DFT results

According to DFT-HSE06, Tl₃AsTe₃ (R3m, #160) has a calculated energy band gap of 0.5 eV.
At the DFT-r2SCAN level, the vanadium iron hydride V₃Fe₃H (P4/mmm, #123) shows a calculated energy band gap of 0.0 eV.
At the DFT-HSE06 level, the lead scandium selenide PbSc₂Se₄ (Pnma, #62) shows a calculated energy band gap of 2.0 eV.
According to DFT-HSE06, the lithium vanadium nitride LiVN₂ (I4̄2d, #122) has a calculated energy band gap of 2.3 eV.
According to DFT-HSE06, K2BaTa2O7 (I4/mmm) has a calculated energy band gap of 3.6 eV.
At the DFT-HSE06 level, CsAlSiS₄ (C2, #5) shows a calculated energy band gap of 4.6 eV.
At the DFT-HSE06 level, NbW₂HSe₆ (Cm, #8) shows a calculated energy band gap of 1.2 eV.
At the DFT-HSE06 level, the silver gold bromide Ag₃AuBr₄ (Pm3̄m, #221) shows a calculated energy band gap of 0.1 eV.
At the DFT-HSE06 level, SrPbSeS (R3m, #160) shows a calculated energy band gap of 2.3 eV.
At the r2SCAN+rVV10 level, Se2Br2 (Aea2) shows a calculated energy band gap of 1.8 eV.
According to DD-r2SCANH, the potassium titanium fluoride K₂TiF₆ (P3̄m1, #164) has a calculated energy band gap of 10.6 eV.
According to DFT-HSE06, the barium palladium titanium oxide Ba₂PdTiO₆ (Fm3̄m, #225) has a calculated energy band gap of 2.1 eV.
At the DFT-r2SCAN level, KPaF6 (R-3) shows a calculated energy band gap of 4.8 eV.
According to DFT-HSE06, Sc2TeS2 (Immm) has a calculated energy band gap of 1.6 eV.
According to DFT-HSE06, ClO₃F (R3m, #160) has a calculated energy band gap of 6.8 eV.
At the DFT-HSE06 level, YI3 (R-3) shows a calculated energy band gap of 3.7 eV.